Computed values

monoclinic Mg2V3O8(100) slab (space group C2/m), 9.8 Å thick film | HSE06 hybrid DFT (remark: doubtful: the cell isn't fully relaxed) | largest spin moment on one atom: 0.830 μB
TaNi3, (0001) film, about 13 Å thick, with Co for the outermost Ni | HSE12 | largest spin moment on one atom: 1.562 μB
La2O3-type U2N3 | HSE06 hybrid DFT | largest spin moment on one atom: 1.251 μB
Mg2Sc2MnS6, (110) film, about 10 Å thick (on the ordered crystal's own axes), with Te for the outermost S | HISS | largest spin moment on one atom: 4.493 μB
K2MnH6 (space group Fm-3m), (110) surface, 5.7 Å film | DFT (PBEsol) | largest spin moment on one atom: 2.423 μB
orthorhombic CoTeBr (space group Pmmn) | PBEsol+SOC | largest spin moment on one atom: 0.000 μB
GdSI, Bi substituting for S in a sheet, 1 in 12 | r2SCAN meta-GGA | largest spin moment on one atom: 7.029 μB
trigonal RbCrSe2(11-20) slab (space group P-3m1), 5.7 Å thick film | HSEsol (remark: doubtful: the run may have ended in a false, metastable or unconverged electronic or spin state) | largest spin moment on one atom: 3.451 μB
rhombohedral MgMn2F6 (space group R-3) | LDA+U | largest spin moment on one atom: 4.555 μB
rhombohedral Na2Mn3Cl8 (space group R-3m) | r2SCAN meta-GGA | largest spin moment on one atom: 4.538 μB
Rb2CuCl2Br2 (space group Cmce), (110) surface, 9.8 Å film | LDA+U | largest spin moment on one atom: 0.472 μB
monoclinic BaCuCrTe3 (space group P2_1/m) | HSE06 hybrid DFT | largest spin moment on one atom: 3.473 μB
trigonal Sn2NiF6(10-10) slab (space group P-3), 20.3 Å thick film | PBEsol+U | largest spin moment on one atom: 1.801 μB
monoclinic K2RuF2Cl4 (space group C2/m) | r2SCAN meta-GGA | largest spin moment on one atom: 1.593 μB
VAl4O7 (space group Cmcm) | r2SCAN meta-GGA | largest spin moment on one atom: 2.406 μB
B2 NpTe | HISS | largest spin moment on one atom: 4.086 μB